Computed values

When Ir₃Ru [Pm3̄m] is calculated with r²SCAN, the ρ(300 K) is 5.6 μΩ·cm.